[PBEsol] W2TiSiC4 (P3m1) (remark: without LO-TO splitting): top zone-centre optical mode = 745 1/cm
[PBEsol] MnPt6Zn5 (Cmmm) (remark: not the ground state; without LO-TO splitting): top zone-centre optical mode = 242 1/cm